Simulation summary

Within DFT (r2SCAN), ZrSiSb in Pnma, No. 62 is found to have a width of the energy window where the principal components of Re ε differ in sign of 0.00 eV, a chroma C* of 5, a L* value of 73, a color coordinate a* of -2, a yellowness (b*) of -5 and a smallest eigenvalue of the plasma frequency tensor of 2.04 eV.
Within DFT (r2SCAN), intermetallic Ca3Pt in P6322, No. 182 is found to have a width of the energy window where the principal components of Re ε differ in sign of 0.00 eV, a chroma C* of 9, a L* value of 86, a color coordinate a* of -4, a yellowness (b*) of 8 and a smallest eigenvalue of the plasma frequency tensor of 1.74 eV.